{"formula": "In5Hf2Lu", "sg": "Cmmm", "xc": "GGA-PBEsol", "density of states N(E) averaged over approximately EF ± 0.4 eV [states/eV per atom]": 0.608, "modulus of rigidity (Hill average) [GPa]": 39.10, "E_Hill [GPa]": 101.7, "maximum zone-centre vibrational frequency of the computational cell [1/cm]": 164.1, "mixing energy relative to Lu3In5 and Hf3In5 in the Cmmm structure [meV/atom]": 58.10, "polycrystalline Poisson's ratio ν (Hill average)": 0.300}